* MoSb (P6_3/mmc): MACE-MPA-0 (machine-learned potential) volume 21.6 Å³ per atom
* BaO (Fm-3m), cell parameters taken from SrO: PBE (remark: doubtful) mean electronic relative permittivity 4.383, long-wavelength refractive index (mean over directions) 2.093 [measured: unstrained BaO (rock-salt, Fm-3m): refractive index 1.98 (at 589 nm); unstrained BaO (rocksalt, Fm-3m): electronic permittivity 3.83]
* GdPt3Si (P4/nmm): PBE+U largest spin moment on one atom 6.890 μB
* PbSrSn2O6 (P-6m2), at 6 GPa: r2SCAN calculated smallest direct gap 3.308 eV